First-principles data

According to LAK, hexagonal YZnAl (space group P63/mmc, #194) (r2SCAN-optimized geometry) has an average Fermi velocity of 5.77 ×10⁵ m/s.

At the RPBE//rev-vdW-DF2 level, an adlayer of C6H6 on Ru(10-11) (1.59 nm² cell) (remark: not checked against measurements) shows an integral adsorption energy per adsorbate at 0.6 nm⁻² (negative if bound) of -0.87 eV, an integral adsorption energy per adsorbate at 1.3 nm⁻² (negative if bound) of -0.80 eV, an integral adsorption energy per adsorbate at 1.9 nm⁻² (negative if bound) of -0.69 eV and an integral adsorption energy per adsorbate at 2.5 nm⁻² (negative if bound) of -0.50 eV.

According to DFT-r2SCAN, an O atom (bonded to 2 Ga and 1 Zn; 3.04 Å from the defect) at an O vacancy (charge +2; the missing O was bonded to 1 In, 1 Ga and 1 Zn; nearest metals Ga at 2.1 Å, Zn at 2.1 Å, In at 2.5 Å, Ga at 3.0 Å and Zn at 3.4 Å) in am-InGaZnO4 (remark: not checked against measurements; a learned potential made the glass; without the cell's charged background, about 0.2 eV higher per unit of positive charge; with the core hole its sign may differ) has a ΔEB(O 1s, initial state) with respect to the pristine-film O average of 0.53 eV and an initial-state O 1s core-level binding energy shift relative to the same atom in the defect-free structure of 0.06 eV.

According to one-shot HSE06 on r2SCAN+rVV10 orbitals and geometries, an unsupported (100) nanosheet comprising 6 cationic layers of orthorhombic Pca21-Hf0.5Zr0.5O2 (P ∥ c, alternating Hf/Zr planes, 2 HCl(ads)/26 Å² on each face) (remark: not checked against measurements; sensitive to the arrangement of H; the k-mesh can miss a band edge) has an electron affinity (EA) based on the bulk conduction band edge, on the face with positive polarisation charge of 3.73 eV and an electron affinity from the bulk CBM at the negative polar surface of 3.97 eV.

According to scalar-relativistic r2SCAN, a single gas-phase pair of neutral F and Lu atoms (lowest unrestricted SCF solution located) has a ⟨S²⟩ at 0.5 Å of 1.01, a ⟨S²⟩ at 0.6 Å of 1.01, a ⟨S²⟩ at 0.7 Å of 1.01, a ⟨S²⟩ at 0.8 Å of 2.01, a ⟨S²⟩ at 0.9 Å of 2.01 and a ⟨S²⟩ at 1 Å of 0.00.

According to harmonic transition-state theory on optB88-vdW//rev-vdW-DF2, the reaction Ni(tmeda)(C2H5)Cl* + H* → Ni(tmeda)Cl* + C2H6* on Al/Ni-terminated NiAl(110) (tmeda: tetramethylethylenediamine) (remark: the same calculation in rev-vdW-DF2 missed its lab check on barriers; further bonds break past the saddle) has a base-10 logarithm of the per-site forward rate constant in s⁻¹ at 200 °C and unit coverages of 5.2, a base-10 logarithm of the per-site forward rate constant in s⁻¹ at 300 °C and unit coverages of 6.6, a base-10 logarithm of the per-site forward rate constant in s⁻¹ at 400 °C and unit coverages of 7.7 and a log10 of the backward rate constant in site⁻¹ s⁻¹ at 300 °C and unit coverages of -7.6.

At the r2SCAN on HSE06 geometries level, a substitutional Si impurity at the Sn site (Si_Sn) in rutile SnO2 (charge +1, spin 1/2, about C2v symmetry, nucleus: Sn with 6 O at 2.06 to 2.11 Å, 4.85 Å from the atom with the most spin) (remark: the isotropic part lacks core polarization) shows a Fermi contact term of the ¹¹⁹Sn hyperfine interaction of 12.3 MHz and a ¹¹⁹Sn dipolar hyperfine coupling T (A∥ = a_iso + 2T) of 0.40 MHz.

According to harmonic transition-state theory on optB88-vdW//rev-vdW-DF2, C2H4* → 2 CH2* on Pt(111) (remark: the same calculation in rev-vdW-DF2 missed its lab check on barriers) has a log10 of the forward rate constant in s⁻¹ at 200 °C of -8.3, a log10 of the forward rate constant in s⁻¹ at 300 °C of -4.5, a log10 of the forward rate constant in s⁻¹ at 400 °C of -1.9, a log10 of the backward rate constant in site⁻¹ s⁻¹ at 300 °C and unit coverages of 0.7 and a log10 of the probability of reaction per surface impingement from the gas at 300 °C of -9.2.

At the CCSD(T)//ωB97X-D3(BJ) level, the electron-induced dipolar dissociation of gaseous TeOBr into Br⁻ and TeO⁺ (remark: not checked against measurements) shows an Eth (thermochemical, 0 K) of 7.89 eV.

At the HISS level, a single water molecule incorporated molecularly or as two hydroxyl groups in amorphous indium gallium zinc oxide (In:Ga:Zn = 5:1:6) (at a site beside a void where it rests at charge 0 as two hydroxyls, with O bonded to In at 2.18 Å, In at 2.29 Å, In at 2.34 Å, and O bonded to Zn at 1.98 Å, In at 2.18 Å) (remark: a learned potential made the glass; not checked against measurements, and a related check on crystals missed; one site in one model; includes a lasting rearrangement of the glass) shows an E(2 OH) − E(intact molecule) of -0.52 eV.

According to PBE0-D3(BJ)//ωB97X-D3(BJ), the dissociation of an isolated C6F14 molecule into CF3CFCF2CF2CF2CF3 and F⁻ upon capture of a free electron (parent molecule: perfluorohexane) (remark: not checked against measurements) has an Eth (thermochemical, 0 K) of 1.47 eV.

At the ωB97X-D3(BJ) level, gaseous VI2⁺ (triplet, cation of: vanadium diiodide) shows a V–I distance (center to ligand) of 2.407 Å and an angle I-V-I of 113 deg.

At the DFT-r2SCAN level, Dy-doped polar orthorhombic HfO2 (Pca2₁) with Dy on 12.5% of cation sites and charge-compensating vacancies on 3.12% of O sites (stress-free, single Hf28Dy4O62 special quasirandom structure, lowest-barrier path found without constraints for polarization reversal in 32 formula units) (remark: not checked against measurements) shows a polarization switching barrier of 38.0 meV per formula unit.

According to LAK on r2SCAN geometries, a Ga atom (bonded to 6 O; 3.67 Å from the defect) at interstitial H (charge -1; as H on metal; nearest metals Ga at 1.6 Å, Ga at 2.5 Å, Ga at 2.6 Å, Ga at 2.8 Å and Ga at 3.7 Å) in am-Ga2O3 (remark: such values missed their lab check; a learned potential made the glass; usually not the lowest form at this charge; includes a lasting rearrangement of the glass) has a C_Q(⁷¹Ga) of -22.3 MHz.

According to HSE06 on r2SCAN geometries, an O atom (bonded to 1 In and 3 Zn; 3.94 Å from the defect) at an O vacancy holding two H (charge 0; as two H on metals; the missing O was bonded to 4 In; nearest metals In at 2.1 Å, In at 2.2 Å, In at 2.2 Å, In at 2.3 Å and Zn at 3.5 Å) in non-crystalline In-Zn oxide of metal composition In:Zn = 1:1 (remark: such values missed their lab check; a learned potential made the glass) has a ¹⁷O quadrupole coupling C_Q (eQV_zz/h) of 1.17 MHz.

At the transition-state theory on rev-vdW-DF2//r2SCAN+rVV10 level, the ligand transfer F* + BBr3 → Br* + BFBr2, which hands Br to the added Al atom (originally bonded to 5 F) on α-AlF3(01-12) decorated with a single added AlF3 unit (1.92 nm² supercell) (remark: r2SCAN+rVV10 missed its lab check on barriers; the barrier may be largely the molecule's release from another site) shows a log10 of the reaction rate per free site (s⁻¹) from the gas at 1 Torr and 150 °C of -3.8, a log10 of the reaction rate per free site (s⁻¹) from the gas at 1 Torr and 250 °C of -3.0, a log10 of the reaction rate per free site (s⁻¹) from the gas at 1 Torr and 350 °C of -2.4, a log10 of the unimolecular rate constant in s⁻¹ at 150 °C, adsorbed state to transition state of 1.9, a log10 of the unimolecular rate constant in s⁻¹ at 250 °C, adsorbed state to transition state of 3.8 and a log10 of the unimolecular rate constant in s⁻¹ at 350 °C, adsorbed state to transition state of 5.1.

According to PBE0-D3(BJ)//ωB97X-D3(BJ), the gas-phase ion-pair formation e⁻ + HfCl2(NEt2) → HfCl2⁻ + NEt2⁺ (rearranged) + e⁻ (remark: not checked against measurements) has an Eth (thermochemical, 0 K) of 7.97 eV.

At the CCSD(T)//ωB97X-D3(BJ) level, the production of OH⁻ plus GaCl(OH) by dissociative attachment of a free electron to vapor-phase GaCl(OH)2 (remark: not checked against measurements) shows an Eth (thermochemical, 0 K) of 2.62 eV.

According to scalar-relativistic LDA, a single gas-phase pair of neutral Cr and Sn atoms (most stable electronic state found, E = 0 for the dissociated atoms) (remark: not checked against measurements) has a two-body interaction energy at 0.7 Å separation of 598.1 eV, a two-body interaction energy at 0.8 Å separation of 364.6 eV, a two-body interaction energy at 0.9 Å separation of 235.1 eV, a two-body interaction energy at 1 Å separation of 155.5 eV, a two-body interaction energy at 1.1 Å separation of 102.3 eV and a two-body interaction energy at 1.2 Å separation of 67.20 eV.

According to DFT-HSE06, interstitial Fe in α-quartz SiO2 (space group P3221) (net spin 3 μB at charge -1 and 2 μB at charge -2, in a metastable form at charge -2) (remark: such values missed their lab check) has an E_rel (q = -1, from the q = -2 geometry) of 1.30 eV.

At the r2SCAN+rVV10 level, one Xe atom in sp²-bonded amorphous phase of BN (most favorable site in one cell, center to nearest glass atom 3.12 Å before insertion, shortest contact after insertion 3.16 Å for Xe–B, no thermal motion) (remark: the glass is a bond-switching model) shows a highest harmonic eigenfrequency of the guest with the glass immobilised of 90 cm^-1, a guest harm. vib. freq. (2nd highest, glass fixed) of 70 cm^-1 and a 3rd highest harmonic frequency of the guest (host atoms fixed) of 30 cm^-1.

At the DFT-HSE06 level, Cr on Hf's site in free-standing monolayer 1T-HfS2 (remark: depends on the cell's size; the defect holds the carrier little better than the perfect sheet does; such values missed their lab check) shows a trap level Et − Ev (2+/1+) of -0.53 eV, a trap depth Ec − Et (2+/1+) of 2.72 eV and a (+2/+1) charge transition level relative to the vacuum level of -7.59 eV.

According to DFT-r2SCAN, hydrogen interstitial (H_i) in amorphous In-Ga oxide with In:Ga = 2:1 (OH species in charge state +1, O–Ga bond length 1.91 Å, O–In bond length 2.31 Å, nonbonded H···O 2.26 Å to the next O) (remark: a learned potential made the glass; this method's wavenumbers just missed their lab check) has a harmonic vibrational frequency of the O-H stretch of 3623 cm^-1, an O–H bond length of 0.973 Å and a QTAIM charge of H of 0.60 e.

At the transition-state theory on r2SCAN+rVV10 level, the reaction SiH3(NSi2H6) → SiH3* + NSi2H6* on clean W(110) (10 Pa gas pressure, 1.13 nm² cell) (remark: this method missed its lab check on sticking probabilities; with estimated vibrations) shows a lg(A/s⁻¹) for the forward reaction of the adsorbed reactant, T = 250 °C of 13.0 and a common logarithm of the forward reaction rate coefficient (per second, from the adsorbed state) at 250 °C of 7.5.